Simulation summary

Within DFT-r2SCAN, Ba2CuIrO6 (I4/m) is found to have a ρ_calc of 7.81 g/cm3, a signed distance to the hull of all other phases (positive above) of 14 meV per atom and a cohesive energy of 5.01 eV per atom.
Within DFT-r2SCAN, tetragonal Ni4FeS4 (#99) is found to have a magnetization M of 0.00 Bohr magnetons per atom.
Within r2SCAN+rVV10, orthorhombic YRuAl(1 0 1) surface (#62) is found to have an E_vac − EF of 3.31 eV.
Within r2SCAN+rVV10, monoclinic BaBS3 (#14) is found to have a ρ_calc of 3.23 g/cm3, a signed distance to the hull of all other phases (positive above) of 32 meV per atom and a cohesive energy of 4.86 eV per atom.
Within r2SCAN+rVV10, trigonal ZnInON (#156) is found to have a bulk elastic modulus of 141 GPa.
Within r2SCAN+rVV10, orthorhombic Tl2Cu2GeSe4 (#72) is found to have a volume of 23.6 Å³/atom.
cubic BaIrAs(1 1 0) surface (#198) was studied in r2SCAN+rVV10, where its E_vac − EF equals 2.22 eV.
Within DFT-r2SCAN, the (101) surface of Pb3TiO5 (P21) is found to have an ionisation energy of 5.53 eV.
Within band alignment in G0W0 (on r2SCAN's bands), the (010) surface of InGa2As3 (Cc) is found to have a quasiparticle ionisation energy (IE) from G_0W_0 of 5.66 eV and an EA (G0W0, most stable surface) of 4.64 eV.
hexagonal Ni2MnTe3 (#194) was studied in rev-vdW-DF2, where its ΔEf equals -0.13 eV per atom.
Sr-fresnoite (Sr2TiSi2O8) was studied in DFT-HSE06, where its calculated energy band gap equals 6.08 eV.
half-Heusler zirconium nickel tin was studied in DFT-r2SCAN, where its G-modulus equals 81 GPa and its elastic modulus equals 202 GPa. Experiment gives ZrNiSn (F-43m) a shear modulus of 75.1 GPa (half-Heusler, isotropic polycrystal, printed as c44, RUS) and a Young's modulus of 187.7 GPa (half-Heusler, polycrystal, RUS).